Calculated properties

[r2SCAN] Cu3FeO6 [Cmmm, No. 65] (remark: not the ground state): lattice constant a = 7.354 Å, lattice constant b = 9.616 Å, lattice constant c = 2.823 Å
[r2SCAN] SiTiZr [P4/nmm, No. 129], neutral Zr_Ti defect, 24-atom cell, from the pure elements: defect formation energy = 0.49 eV
[HISS+SOC] BaPbHgO2Br2 [Cm], (010) surface, 8.2 Å film: calculated band gap = 4.13 eV
[PBEsol] CuGeSr [P4/nmm, No. 129], neutral Ge_i defect, 24-atom cell, from the pure elements: defect formation energy = 1.32 eV